Compound, Theory, Remark, Segregation energy from its most stable site in bulk Cu (negative if bound) [eV]
Co diffusion along the Σ17 (410)[001] symmetric tilt grain boundary in fcc Cu, r2SCAN, this method missed its lab check, -0.12